First-principles data

At the DFT (r2SCAN) level, Y3Ba (P4/mmm, no. 123) shows a density of states within about 0.2 eV of the Fermi level of 1.834 states/eV per atom, a mean Fermi velocity of 2.277 10⁵ m/s, a Drude plasma energy (mean over directions) of 3.130 eV, a Drude plasma energy (in the basal plane) of 3.482 eV, a Drude plasma energy (along c) of 2.268 eV and a resistivity times mean free path, ρλ (mean over directions) of 15.41 10⁻¹⁶ Ω m².
According to DFT (PBEsol), Si3GeSn2 (P3m1) (-2.25% biaxial strain in the (0001) plane) has a density of states within about 0.2 eV of the Fermi level of 0.053 states/eV per atom, an energy relative to the unstrained cell of 12.18 meV/atom and a mean in-plane stress, positive in tension of -3.558 GPa.
At the WC level, Ir3Cu (Cmmm, no. 65) (+2.4% [100] uniaxial strain) shows a density of states within about 0.2 eV of the Fermi level of 1.563 states/eV per atom and a mean Fermi velocity of 3.032 10⁵ m/s.
At the SOGGA level, In4Cu (Pm-3m, no. 221) (remark: doubtful) shows a density of states within about 0.2 eV of the Fermi level of 0.379 states/eV per atom.
According to hybrid DFT (HSE06), MoPAs (Cmc21, no. 36) (ε_biax = -0.75% in the (001) plane) has a density of states within about 0.2 eV of the Fermi level of 0.105 states/eV per atom, an energy relative to the unstrained cell of 2.007 meV/atom and a mean in-plane stress, positive in tension of -2.845 GPa.
According to DFT (PBEsol), Zr2Co2Ag (Immm) (-1.5% biaxial strain in the (001) plane) has a density of states within about 0.2 eV of the Fermi level of 0.900 states/eV per atom, a largest spin moment on one atom of 0.000 μB, an energy relative to the unstrained cell of 5.039 meV/atom, a mean in-plane stress, positive in tension of -3.617 GPa and a spin polarisation near the Fermi level of -1.42 %.
At the BEEF-vdW level, Fe2Pt5Mn (I4/mmm, no. 139) (remark: not the ground state) shows a density of states within about 0.2 eV of the Fermi level of 0.829 states/eV per atom, a spin polarisation near the Fermi level of -33.29 % and a largest spin moment on one atom of 3.813 μB.
At the HSE12s level, MgPd2Ag (P4/mmm) (on the lattice of MgPd2Zn) shows a density of states within about 0.2 eV of the Fermi level of 0.197 states/eV per atom and a mean Fermi velocity of 11.08 10⁵ m/s.
According to DFT-LDA, SnNi6Hf (P4/mmm, no. 123) has a density of states within about 0.2 eV of the Fermi level of 0.289 states/eV per atom.
According to DFT (PBEsol), W4TaHf (Cmmm, no. 65) has a density of states within about 0.2 eV of the Fermi level of 0.596 states/eV per atom, a shear modulus (Hill average) of 111.6 GPa, a Young's modulus (Hill average) of 291.4 GPa, a Drude plasma energy (mean over directions) of 6.130 eV, a resistivity times mean free path, ρλ (mean over directions) of 9.135 10⁻¹⁶ Ω m² and a Poisson's ratio (Hill average) of 0.306.
At the N12 level, B5N4Sb (Imm2) (on the lattice of B5N4As) (remark: doubtful: it relaxed to a cell whose proportions differ from the given one's by over 8%) shows a density of states within about 0.2 eV of the Fermi level of 0.106 states/eV per atom.
According to DFT-LDA, ZnRuNb (P63/mmc, no. 194) has a density of states within about 0.2 eV of the Fermi level of 1.242 states/eV per atom.
At the TASK level, WH (P63/mmc, no. 194) (ε_biax = -3% in the (0001) plane) shows a density of states within about 0.2 eV of the Fermi level of 0.338 states/eV per atom and a mean Fermi velocity of 5.316 10⁵ m/s.
According to hybrid DFT (HSE06), ZnPdV4 (P4/mmm, no. 123) has a density of states within about 0.2 eV of the Fermi level of 0.678 states/eV per atom.
At the DFT (r2SCAN) level, InZnScY (F-43m, no. 216) (at the lattice parameters of YScAgIn) shows a density of states within about 0.2 eV of the Fermi level of 0.695 states/eV per atom, a mean Fermi velocity of 3.381 10⁵ m/s, a Drude plasma energy (mean over directions) of 3.314 eV and a resistivity times mean free path, ρλ (mean over directions) of 17.98 10⁻¹⁶ Ω m².
According to DFT-LDA, Y2GeC (R-3m, no. 166) has a density of states within about 0.2 eV of the Fermi level of 0.391 states/eV per atom and a mean Fermi velocity of 4.825 10⁵ m/s.
According to DFT (PBEsol), SrPd2Sb (R-3m) has a density of states within about 0.2 eV of the Fermi level of 0.443 states/eV per atom, a mean Fermi velocity of 6.059 10⁵ m/s, a shear modulus (Hill average) of 28.15 GPa, a Young's modulus (Hill average) of 73.72 GPa, an elastic constant C11 of 154.9 GPa and an elastic constant C12 of 70.70 GPa.
According to r²SCAN-L, Ti3Zr3Te4 (Amm2, no. 38) (+2% axial strain along [100] at fixed cross-section) (remark: doubtful) has a density of states within about 0.2 eV of the Fermi level of 0.526 states/eV per atom.
According to DFT (r2SCAN), InCu2Ta (Fm-3m, no. 225) (ε_biax = +1% in the (110) plane) has a density of states within about 0.2 eV of the Fermi level of 0.438 states/eV per atom, a mean Fermi velocity of 3.984 10⁵ m/s, an energy relative to the unstrained cell of 2.101 meV/atom and a mean in-plane stress, positive in tension of 2.256 GPa.
At the hybrid DFT (HSE06) level, HfTaSi (Ima2) shows a density of states within about 0.2 eV of the Fermi level of 0.426 states/eV per atom.
According to DFT (r2SCAN), WMoSi2C4 (P3m1) (+2% uniaxial strain along [0001]) has a density of states within about 0.2 eV of the Fermi level of 0.397 states/eV per atom, an energy relative to the unstrained cell of 6.020 meV/atom and a uniaxial stress, positive in tension of 8.392 GPa.
At the hybrid DFT (HSE06) level, GaTa3 (Pm-3n, no. 223) shows a density of states within about 0.2 eV of the Fermi level of 0.971 states/eV per atom.
At the DFT (r2SCAN) level, AuPtCa2P2 (P-6m2, no. 187) (ε_biax = +1.5% in the (001) plane) shows a density of states within about 0.2 eV of the Fermi level of 0.230 states/eV per atom, an energy relative to the unstrained cell of 3.347 meV/atom and a mean in-plane stress, positive in tension of 1.739 GPa.
At the hybrid DFT (HSE06) level, InPdTi4C2 (P-6m2, no. 187) shows a density of states within about 0.2 eV of the Fermi level of 0.515 states/eV per atom.
According to DFT (PBEsol), IrRh5 (P4/mmm, no. 123) has a density of states within about 0.2 eV of the Fermi level of 1.202 states/eV per atom, a Drude plasma energy (mean over directions) of 9.295 eV, a Drude plasma energy (in the basal plane) of 9.496 eV, a Drude plasma energy (along c) of 8.878 eV, a resistivity times mean free path, ρλ (mean over directions) of 3.658 10⁻¹⁶ Ω m² and a resistivity times mean free path, ρλ (in the basal plane) of 3.492 10⁻¹⁶ Ω m².
According to revTPSS, SrAl2H2 (P-3m1) (on the lattice of SrGa2H2) has a density of states within about 0.2 eV of the Fermi level of 0.073 states/eV per atom.
At the optB88-vdW level, PdNbHf (P4/nmm, no. 129) shows a density of states within about 0.2 eV of the Fermi level of 0.767 states/eV per atom.
According to SCAN+rVV10, Si2CGe (Fmm2) (-0.8% uniaxial strain along [001]) has a density of states within about 0.2 eV of the Fermi level of 0.032 states/eV per atom, an energy relative to the unstrained cell of 0.582 meV/atom and a uniaxial stress, positive in tension of -1.425 GPa.
According to DFT (PBEsol), InZr4C2S (P-6m2, no. 187) has a density of states within about 0.2 eV of the Fermi level of 0.252 states/eV per atom, a shear modulus (Hill average) of 102.8 GPa, a Young's modulus (Hill average) of 250.2 GPa, an elastic constant C11 of 286.1 GPa, an elastic constant C12 of 70.78 GPa and an elastic constant C13 of 87.12 GPa.
At the rev-vdW-DF2 level, AgLi3Te (P63/m, no. 176) shows a density of states within about 0.2 eV of the Fermi level of 0.286 states/eV per atom.
At the rMS-RPBEl level, ZnAuY2 (P4/mmm, no. 123) shows a density of states within about 0.2 eV of the Fermi level of 0.641 states/eV per atom and a mean Fermi velocity of 4.259 10⁵ m/s.
At the DFT-LDA level, Nb3TiC2 (P3m1, no. 156) shows a density of states within about 0.2 eV of the Fermi level of 0.744 states/eV per atom.